First-principles data

formula; space group; functional; remark; ΔE_mix vs. R3 InAlGa2O6 and R3 InSc2AlO6 [meV atom⁻¹]
InScAlGaO6; R3; revPBE; doubtful: it includes the strain energy of another functional's geometry; -2.390